| formula | space group | system | functional | result |
|---|---|---|---|---|
| MoWCSi | Pmm2 | N(C), +0.5% biaxial strain in the (100) plane (indexed on the ordered cell), 25% N doping | LDA | average DOS within approximately ±0.4 eV of the Fermi level 0.449 states/eV per atom |
| GaAlN2 | P3m1 | O substituting for N (next to 1 Al and 3 Ga), under +0.5% of biaxial strain in the (0001) plane, 5.56% O | PBEsol | lattice constant a 3.162 angstrom; cell parameter along the c axis 5.115 angstrom; mean dopant-site bond length (CN = 4) 1.990 angstrom; relative change in volume per atom 0.632 % |
| Ti3CN2 | C2/m | (100)-oriented surface, 9.0 Å thick film | PBEsol | work function Φ 3.73 eV |
| silver gallium aluminum selenide (Ag2GaAlSe4) | I-4 | Hg(Ga), sublattice concentration 1/4 | PBEsol | lattice constant a 5.900 angstrom; cell parameter along the c axis 11.31 angstrom; mean dopant-site bond length (CN = 4) 2.629 angstrom; relative change in volume per atom 1.301 % |